DFT results

| Formula | Case | Theory | Remark | Result |
|---|---|---|---|---|
| H2O* → OH* + H* on Rh(211) precovered with 1.7 hfac nm⁻² | 1.78 nm² cell, hfac: hexafluoroacetylacetonate | rev-vdW-DF2 | this method missed its lab check on clean surfaces' barriers; the layer rearranges into a lower form than its reference; the layer has a lower arrangement that the search missed; counts from the reactant's rearranged layer; the search may have missed a lower arrangement of the layer | forward barrier Ea,fwd, referenced to the adsorbed reactant 1.09 eV |
| the reaction cyclo[C(CH2CH3)(SiI)CHCHCHCH]* → cyclo[C(CH2CH3)(Si)CHCHCHCH]* + I* on Ni/Si-terminated NiSi(010) (axes b < a < c) | - | RPBE//rev-vdW-DF2 | the saddle has no imaginary mode on a rigid slab | forward barrier Ea,fwd, referenced to the adsorbed reactant 0.01 eV |
| surface reaction HCOOH(ads) → HCO(ads) + OH(ads) on C6H6-covered Mo(110) (1.7 C6H6 per nm²) | slab cell with a surface area of 1.75 nm² | optB88-vdW//rev-vdW-DF2 | the same calculation in rev-vdW-DF2 missed its lab check on clean surfaces' barriers | forward barrier Ea,fwd, referenced to the adsorbed reactant 0.12 eV; reverse Ea relative to isolated adsorbed products 1.51 eV |
| reaction Ru(hfac)2(CO)2* → Ru(hfac)(CO)2* + hfac* on Ru(0001) precovered with 3.8 CO per nm² | 1.59 nm² cell, hfac: hexafluoroacetylacetonate | rev-vdW-DF2 | this method missed its lab check on clean surfaces' barriers; a lower path may have been missed; DFT didn't follow the whole path; an earlier saddle may be higher | forward barrier Ea,fwd, referenced to the adsorbed reactant 0.63 eV; saddle-point energy with respect to the gaseous reactant -2.32 eV |
| dissociation of adsorbed SiH3CH3 into adsorbed CH3 and SiH3 on Si-terminated Mo3Si(110) with 7.4 preadsorbed Br atoms per nm² | slab cell with a surface area of 1.35 nm² | rev-vdW-DF2 | this method missed its lab check on clean surfaces' barriers | forward barrier Ea,fwd, referenced to the adsorbed reactant 1.26 eV; saddle-point energy with respect to the gaseous reactant 1.03 eV |
| the reaction Ir(acac)(CO)2* → Ir(CO)2* + acac* on Ir(211) precovered with 2.2 Si per nm² | 1.82 nm² cell, acac: acetylacetonate | RPBE//rev-vdW-DF2 | the saddle has no imaginary mode on a rigid slab | forward barrier Ea,fwd, referenced to the adsorbed reactant 0.52 eV; saddle-point energy with respect to the gaseous reactant -0.41 eV |
| Ni(CH2CHCH)* dissociation to Ni* + CH2CHCH* over Al-terminated Ni2Al3(10-11) | - | optB88-vdW//rev-vdW-DF2 | the same calculation in rev-vdW-DF2 missed its lab check | forward barrier Ea,fwd, referenced to the adsorbed reactant 0.51 eV |
| reaction Cu(hfac)(vtms)* → Cu(CF3C(O)CC(CF3)O)(vtms)* + H* on Al-terminated θ-CuAl2(001) precovered with 5.5 C2H5 per nm² | 1.83 nm² cell, hfac: hexafluoroacetylacetonate, vtms: vinyltrimethylsilane, SiC5H12 | optB88-vdW//rev-vdW-DF2 | the same calculation in rev-vdW-DF2 missed its lab check on clean surfaces' barriers; the surface itself rearranges; it may split as it lands; the layer rearranges into a higher form than its reference, and a lower one may exist | forward barrier Ea,fwd, referenced to the adsorbed reactant 3.27 eV |